Computed values

compound  system  functional  remark  initial-state Zn 1s binding-energy shift (relative to its element's mean in the defect-free film) [eV]  initial-state Zn 1s binding-energy shift (relative to the same atom without the defect) [eV]
a-InGaZnO4  Zn atom (bonded to 4 O; 2.71 Å from the defect) at interstitial H (charge -1; as a hydroxyl; nearest metals Ga at 2.3 Å, Ga at 2.4 Å, Ga at 2.7 Å, Zn at 2.7 Å and Zn at 2.7 Å)  DFT-r2SCAN  not checked against measurements; a learned potential made the glass; the structure isn't a minimum in HSE06; it may ionize in a larger cell; metals trap two of the electrons, and in HSE06 such forms are almost never as stable as charge +1; includes a lasting rearrangement of the glass; without the cell's charged background, about 0.2 eV higher per unit of positive charge; with the core hole its sign may differ  -0.21  -0.26